lonsdaleite silicon, Cd_Si defect, site fraction 1/48
functional: DFT (PBEsol)
remark: doubtful
total magnetic moment per cell: 0.495 μ_B
largest atomic spin magnetic moment: 0.034 μ_B

ordered Ga0.625Al0.375N in R3m, no. 160, O_N defect (site 3 of 8), doped with 4.17% oxygen
functional: HSE06 hybrid DFT
remark: doubtful: the moment doesn't fit the electron count, so bands are partly filled on this k-mesh
computed widest DOS gap near the Fermi level EF: 2.595 eV
computed gap between the highest occupied and lowest unoccupied levels: 0.000 eV
total magnetic moment per cell: 0.556 μ_B
largest atomic spin magnetic moment: 0.039 μ_B

TaWSi4 in C2/m, no. 12, Bi_Si defect (next to 5 Si, 4 Ta and 1 W), site fraction 1/24
functional: r2SCAN meta-GGA
density of states within about 0.4 eV of the Fermi energy: 0.231 states/eV per atom

Y9Sn3PTe5 in C2, far pair
functional: CHGNet 0.3.0 (machine-learned potential)
defect pairing energy (negative when pairing is favourable): -0.010 eV